DFT results

monoclinic ordered Ba0.2Sr0.6Ca0.2O (Cm, monoclinic)
functional: r2SCAN
ε(0): 48.2

2H-YCuO2 (P63/mmc)
functional: r2SCAN
minimum optical phonon frequency ω_min at the Γ point (imaginary modes negative): 38.44 cm⁻¹
mean clamped-ion dielectric constant: 4.637
long-wavelength refractive index n∞ averaged over polarisation directions: 2.153
optical birefringence (extraordinary minus ordinary): -0.156